First-principles data

[r²SCAN+rVV10] glassy B₂₇.₇Si₈.₇Na₃.₂O₆₀.₅ (remark: a learned potential made the glass; this method failed its lab check; its conductivities tend to be low): AF thermal conductivity at 600 K = 0.865 W/m-K